Computed values

silicon [Fd-3m], (111) cleavage through a layer of interstitial H, H areal density 1.95 nm⁻², i.e. 1 per 4 in-plane primitive cells, uncharged cell, interlayer spacing 2.36 Å at the cut
functional: DFT-r2SCAN
remark: may be of another magnetic state; on a k-mesh that may miss the band edges
computed band gap (at a rigid opening of 0.25 Å): 0.00 eV
computed band gap (at a rigid opening of 0.45 Å): 0.00 eV
computed band gap (at a rigid opening of 0.55 Å): 0.00 eV
computed band gap (at a rigid opening of 0.65 Å): 0.14 eV
computed band gap (at a rigid opening of 0.9 Å): 0.23 eV
computed band gap (at a rigid opening of 1.4 Å): 0.00 eV